Task: estimate the GGA-PBE result for ordered Hg₀.₅Zn₀.₅S in No. 186.
Answer: volume 23.4 A^3/atom

Task: estimate the EAM (force field) result for Co₅PtNi₄ in No. 156.
Answer: volume 11.4 A^3/atom